{"compound": "the reaction Mo(NH)(CO)* → MoN(CO)* + H* on Mo/N-terminated β-Mo2N(001)", "method": "harmonic transition-state theory on RPBE//rev-vdW-DF2", "log10(k1/s⁻¹), forward step, T = 200 °C": 1.1, "log10(k1/s⁻¹), forward step, T = 300 °C": 3.2, "log10(k1/s⁻¹), forward step, T = 400 °C": 4.8, "log10 of the reverse rate constant in s⁻¹ at 300 °C, per site at unit coverages": 1.2}
{"compound": "amorphous InGaZnO4", "system": "O atom (bonded to 1 In, 2 Ga and 1 Zn at 1.86 to 2.17 Å), defect-free, quenched sample 8", "method": "HSE06 on r²SCAN geometries", "remark": "such values missed their lab check; a learned potential made the glass", "¹⁷O quadrupolar coupling constant C_Q [MHz]": 2.83}
{"compound": "oxygen interstitial defect in amorphous In-Ga-Zn oxide of metal composition In:Ga:Zn = 1:3:6", "system": "peroxide dumbbell when relaxed at charge 0, O–Zn bonds of 1.96/1.98 Å at one end and 2.01/2.07 Å at the other, εF at CBM, vs. ½O₂", "method": "HISS", "remark": "a learned potential made the glass; not checked against measurements, and a related check on crystals missed; one site in one model", "E_form, charge state -2 [eV]": -2.38}
{"compound": "pristine Ru(0001)", "system": "ordered monolayer of the amine C6H7N (R-NH2 → RNH2*, R = phenyl), 4.54 × 10¹⁴ molecules/cm², 2 per cell", "method": "BEEF-vdW on rev-vdW-DF2 geometries", "remark": "this kind of calculation missed its lab check; such changes were mostly too negative; not every molecule is bonded to the surface", "work function difference (coated minus uncoated) [eV]": -1.31}
{"compound": "N on O's site in amorphous In-Ga-Zn oxide (In:Ga:Zn = 1:1:4)", "system": "at an O site originally bonded to Ga at 1.84 Å, Ga at 1.88 Å, Zn at 2.02 Å, Zn at 2.25 Å", "method": "DFT-HSE06", "remark": "a learned potential made the glass; not checked against measurements, and a related check on crystals missed; a single hole may be bound too weakly; one site in one model", "charge-state transition level (+/0) under the CBM [eV]": 0.39, "charge-state transition level (+/0) referenced to the VBM [eV]": 1.96}
{"compound": "180° domain wall of (010) orientation in HfO₂ in its polar orthorhombic Pca2_1 structure", "system": "with the tetragonal pattern reversed and the polar layers shifted by half a cell, at +1% biaxial strain across the polar axis", "method": "HSE06 on r²SCAN+rVV10 geometries", "remark": "not checked against measurements", "domain wall energy per unit area [mJ/m²]": 412.1, "Eb for whole-wall migration by one step, oxygen staying within its cation tetrahedron [mJ/m²]": 214.6}
{"compound": "w-GaN:B with B at 2.08% of cation sites", "system": "σ = 0, single SQS configuration, Ga₄₇BN₄₈", "method": "DFT-PBEsol", "remark": "not checked against measurements", "static dielectric tensor component ε11 = ε22 at constant strain (3 ∥ c)": 10.16, "ε33^S (static)": 11.22}
{"compound": "InAs", "system": "interstitial tantalum atom, optimal growth conditions for doping, Ta at -0.6 eV on a chemical-potential scale where the pure element is 0", "method": "r²SCAN+rVV10 with HSE06 band edges + a hydrogenic model with r²SCAN's band mass", "remark": "a lower state may be missing; not checked against measurements", "defect formation energy of the +2 charge state for EF at the valence band edge [eV]": 3.31, "defect formation energy of the +1 charge state for EF at the valence band edge [eV]": 3.72, "defect formation energy of the 0 charge state for EF at the valence band edge [eV]": 4.15}
{"compound": "Co on the Ru site at the Σ3 (112)[11̄0] symmetric tilt grain boundary of CsCl-type RuAl", "system": "2.29 at/nm² of solute", "method": "PBEsol + Landauer transport", "remark": "the same calculation in r2SCAN missed its lab check on pure metals' clean boundaries; what a magnetic solute adds depends strongly on the functional; the functionals differ on the solute's moment; may not be converged", "spin-up specific resistance [fΩ m²]": 1.75, "AR_↓ [fΩ m²]": 1.37}
{"compound": "OsO₂", "space_group": "Pa3̄, #205", "method": "DFT-r2SCAN", "a-axis length [Å]": 4.879}
{"compound": "gaseous Cu(NHMe)", "system": "name: (methylamido)copper", "method": "ωB97M-V//ωB97X-D3(BJ)", "remark": "not checked against measurements", "ionization energy without geometry relaxation [eV]": 7.53, "adiabatic ionization potential [eV]": 7.13, "VEA [eV]": 0.60, "AEA [eV]": 0.66, "vertical electron detachment energy of the anion [eV]": 0.71}
{"compound": "WO₂I₂(ads) → WO₂I(ads) + I(ads) on the W(110) surface", "method": "r²SCAN+rVV10//rev-vdW-DF2", "remark": "the same calculation in rev-vdW-DF2 missed its lab check", "transition-state energy relative to the adsorbed reactant [eV]": 0.18, "apparent activation energy relative to the gas-phase reactant [eV]": -5.86}
{"compound": "amorphous TiO₂ surface with an OH density of 4.1 nm⁻²", "system": "reaction C4H12NOSi* + H* → C4H13NOSi at a full inhibitor layer of bis(dimethylamino)dimethylsilane (bound by SiMe2(NMe2)2 + H* → SiC4H12N* + C2H7N; 2.0 per nm²), 1.46 nm² supercell", "method": "transition-state theory on HSE06-D3(BJ)//r²SCAN+rVV10", "remark": "r2SCAN+rVV10 missed its lab check on layers' densities and losses; a higher saddle may lie on the way; one patch of a glass that a learned potential made; the loss may only thin the layer", "common logarithm of the net per-site reaction rate in s⁻¹ at 150 °C, competition from other reactions ignored": 1.6, "common logarithm of the net per-site reaction rate in s⁻¹ at 250 °C, competition from other reactions ignored": 4.5, "common logarithm of the net per-site reaction rate in s⁻¹ at 350 °C, competition from other reactions ignored": 5.8, "common logarithm of the net per-site reaction rate in s⁻¹ at 450 °C, competition from other reactions ignored": 6.6}
{"compound": "gaseous MoCl(NMe2)", "system": "name: chloro(dimethylamido)molybdenum", "method": "ωB97M-V//ωB97X-D3(BJ)", "remark": "not checked against measurements; a ground state's spin is unsure", "AEA [eV]": 1.07, "vertical electron detachment energy of the anion [eV]": 1.42}
{"compound": "ZnTe", "space_group": "F-43m", "system": "interstitial Mo, with the pure elements as reservoirs", "method": "DFT-HSE06", "remark": "a lower state may be missing; a hybrid suits this metal reservoir poorly; not checked against measurements", "defect formation enthalpy with the Fermi energy at midgap [eV]": 3.85, "most stable charge state with the Fermi level at midgap [e]": 1, "defect formation energy of the +3 charge state for EF at the valence band edge [eV]": 1.83, "defect formation energy of the +2 charge state for EF at the valence band edge [eV]": 1.94, "defect formation energy of the +1 charge state for EF at the valence band edge [eV]": 2.69, "defect formation energy of the 0 charge state for EF at the valence band edge [eV]": 4.08}
{"compound": "amorphous oxide with a metal composition of In:Ga:Zn = 2:3:1", "system": "In atom (bonded to 6 O; 3.92 Å from the defect) at an O vacancy (charge 0; the missing O was bonded to 1 In, 1 Ga and 1 Zn; nearest metals Ga at 1.4 Å, Zn at 2.0 Å, In at 2.0 Å, In at 3.3 Å and Zn at 3.4 Å)", "method": "HSE06 on r²SCAN geometries", "remark": "such values missed their lab check, which had only other elements; a learned potential made the glass", "¹¹⁵In quadrupole coupling C_Q (eQV_zz/h) [MHz]": -233}
{"compound": "amorphous SiO₂ surface with an OH density of 4.1 nm⁻²", "system": "reaction [C2HN3]H* + RuO4 → [C2HN3]ORuO2(OH)* at a full inhibitor layer of 1,2,4-triazole (bound by triazole + OH* → C2H2N3* + H2O; 3.4 per nm²), 1.45 nm² supercell, gas pressure 10 Pa", "method": "transition-state theory on optB88-vdW//r²SCAN+rVV10", "remark": "not checked against measurements; one patch of a glass that a learned potential made; the slab has a lower form; with estimated vibrations", "Arrhenius activation energy Ea with the adsorbed state as initial state, T = 250 °C [eV]": 1.04, "log10 k_fwd (k_fwd in s⁻¹, adsorbed reactant) at 250 °C": 1.7, "log10(k_−1/s⁻¹) for the reverse step at 250 °C": -5.6, "log10 of the reactive uptake coefficient at 250 °C": -9.7}
{"compound": "LuAg₂", "space_group": "I4/mmm, #139", "method": "RPBE + Boltzmann transport with electron-phonon scattering", "remark": "the same calculation in r2SCAN missed its lab check", "electrical resistivity due to phonon scattering at 295 K, current along a [μΩ cm]": 7.80, "ρc(295 K), phonon-limited [μΩ cm]": 7.26, "phonon-limited ρ (295 K, from direction-averaged σ) [μΩ cm]": 7.61, "phonon-limited electron mean free path at 295 K, calculated as ρλ divided by the phonon-limited resistivity [nm]": 21.2}
{"compound": "hydrogen interstitial defect in amorphous In-Ga-Zn oxide of metal composition In:Ga:Zn = 1:3:2", "system": "charge state -1, H bonded to Zn (1.58 Å), closest O 2.56 Å away from H", "method": "DFT-r2SCAN", "remark": "a learned potential made the glass; this method's wavenumbers just missed their lab check", "highest harmonic wavenumber of H [cm^-1]": 1686, "Bader charge of H [e]": -0.45}
{"compound": "the gas-phase protolysis TiI4 + HN(CH3)2 → Ti(N(CH3)2)I3 + HI", "method": "PBE0-D3(BJ)//ωB97X-D3(BJ)", "remark": "the same calculation in ωB97M-V missed its lab check on transition metals' reaction enthalpies", "heat of reaction ΔH at 298 K [kJ mol⁻¹]": 23.4}
{"compound": "adsorbate-free Si(100)-p(2×2), buckled dimers", "system": "etch step (*Si)2(*SiCl)SiCl → the surface without it + SiCl2(g) (SiCl2 leaving, with its neighbour's Cl; once the site has reacted with 1 Cl2), 1.18 nm² surface cell", "method": "r²SCAN+rVV10", "remark": "this method missed its lab check on desorption; for the first to leave a perfect terrace", "E_rxn to the isolated products [eV]": 5.37, "desorption energy of the product molecule [eV]": 2.74}
{"compound": "the aqueous cleavage of the In-O bond of In(OH)2(H2O)-OGa(OH)2(H2O) (a cluster model of an oxide of In, Ga, Zn or Sn, such as IGZO or ITO) by HF2⁻", "system": "3 further explicit waters, etchant at 1 mol/L, a path on which the metal first binds the new group", "method": "ωB97M-V/SMD//B3LYP-D4", "remark": "this method missed its lab check; the metal has fewer neighbors than in many solids, so may react far more easily than its film; the metal may hold too few waters; ωB97M-V's barriers on metals are below measured ones; forms with a further bridge, which can be much lower, were left out", "effective activation Gibbs energy at 25 °C (maximum rise above the lowest preceding minimum, reactants included) [kJ mol⁻¹]": 44.0, "log₁₀(k_TST/s⁻¹) per bond (25 °C, [etchant] = 1 M)": 5.1}
{"compound": "antipolar orthorhombic (Pbca) HfO2 with In on 3.12% of the cation sites and Ta on 3.12% of the cation sites", "system": "stress-free, one quasi-random Hf30InTaO64 cell", "method": "r²SCAN+rVV10", "volume per cation site [Å^3]": 32.86}
{"compound": "aq. reaction producing H₂O + GeH₂(OOH)(GeH₃) from H₂O₂ + GeH₂(OH)(GeH₃)", "system": "in pure water, 1 M undissociated molecules, continuum solvation only", "method": "LC-ωPBE-D3(BJ)/SMD//B3LYP-D4", "remark": "checked against only a few measurements", "reaction free energy at 25 °C [kJ mol⁻¹]": 8.2}
{"compound": "α-PbO₂ form of TiO₂ co-doped on the Ti sublattice with 2 Ga and 2 Ta per 8 formula units", "system": "lowest arrangement found, stress-free, space group Cc", "method": "r²SCAN+rVV10", "remark": "not checked against measurements; the α-PbO2-type cell's phonons weren't tested", "smallest unit-cell parameter [Å]": 4.568, "intermediate unit-cell length [Å]": 4.927, "maximum cell edge length, max(a, b, c) [Å]": 5.531, "formula-unit volume [Å^3]": 31.12, "maximum atomic displacement from ideal positions [Å]": 0.08}
{"compound": "bare Co(0001)", "system": "ordered monolayer of the phosphonic acid C11H25O4P (R-PO(OH)2 → RPO3H* + ½ H2, R = 11-hydroxyundecyl), 3.17 molecules per nm², 1 per cell", "method": "optB88-vdW on rev-vdW-DF2 geometries", "remark": "this kind of calculation missed its lab check; such changes were mostly too negative; noisy by about 0.05 eV", "work function difference (coated minus uncoated) [eV]": -0.51}
{"compound": "w-AlN:Sc with Sc at 16.7% of cation sites", "system": "(0001) growth plane, -3% biaxial strain, disorder represented by a single quasi-random Al₄₀Sc₈N₄₈ supercell", "method": "r²SCAN+rVV10", "Al effective coordination number": 4.0, "average bond length lav of Al [Å]": 1.873, "Sc effective coordination number": 4.0, "average bond length lav of Sc [Å]": 2.036, "N effective coordination number": 3.9, "average bond length lav of N [Å]": 1.890}
{"compound": "HCOOH adsorbed on the clean C54 TiSi₂(001) surface", "system": "adsorbed as the whole molecule, 0.64 per square nanometre", "method": "r²SCAN+rVV10", "remark": "the thin slab distorts; the surface is metastable, as it has a lower form", "net charge of the adsorbed species by Bader partitioning [e]": -1.55, "Φ(with adsorbate) − Φ(without adsorbate) [eV]": -0.25}
{"compound": "La₃Sn₇", "space_group": "Cmmm, #65", "system": "crystal structure from r2SCAN, cell edges a, c, b in order of increasing length", "method": "DFT-PBEsol", "ballistic conductance per unit area across the (001) plane [×10¹⁵ S/m²]": 0.314, "ballistic conductance per unit area across the (100) plane [×10¹⁵ S/m²]": 0.358, "ballistic conductance per unit area across the (010) plane [×10¹⁵ S/m²]": 0.251, "ballistic conductance per unit area across the (110) plane [×10¹⁵ S/m²]": 0.357, "ballistic conductance per unit area across the (101) plane [×10¹⁵ S/m²]": 0.331, "ballistic conductance per unit area across the (011) plane [×10¹⁵ S/m²]": 0.315}
{"compound": "the gas-phase protolysis WOCl4 + H2O2 → WO(OOH)Cl3 + HCl", "method": "ωB97M-V//ωB97X-D3(BJ)", "remark": "this method missed its lab check on transition metals' reaction enthalpies", "heat of reaction ΔH at 298 K [kJ mol⁻¹]": -17.9, "ΔGr at 1 bar and 100 °C [kJ mol⁻¹]": -13.2, "ΔGr at 1 bar and 200 °C [kJ mol⁻¹]": -12.2, "ΔGr at 1 bar and 300 °C [kJ mol⁻¹]": -11.3, "ΔGr at 1 bar and 400 °C [kJ mol⁻¹]": -10.6}
{"compound": "gas-phase reaction InF2 → InF + F", "method": "ωB97M(2)//PBE0-D3(BJ)", "remark": "not checked against measurements", "bond dissociation energy at 298 K (as an enthalpy) [kJ mol⁻¹]": 248.3}
{"compound": "gaseous Fe(OH)", "system": "name: hydroxoiron", "method": "ωB97M-V//ωB97X-D3(BJ)", "remark": "the quartet is spin-contaminated, so the true gap may differ much; a ground state's spin is unsure", "quartet-state electronic energy with respect to the sextet state [eV]": -0.06}